{"compound": "the gas-phase reaction GaMe2(iPr) → GaMe2 + iPr", "method": "a collision-limit estimate on ωB97M(2)//PBE0-D3(BJ)", "remark": "not checked against measurements", "log10 of an upper bound on the high-pressure rate constant in s⁻¹ (400 °C)": -2.7}
{"compound": "Si vacancy with added 2 H near the interface of HfO2/SiO2 on Si(001)", "system": "3.0 Å beneath the top (001) surface of Si in contact with SiO2, interface 1", "method": "TASK", "remark": "one site in one model; shallow levels aren't counted", "stable charge with the Fermi level at the VBM of Si [e]": 0.00, "stable charge with the Fermi level at the CBM of Si [e]": -1}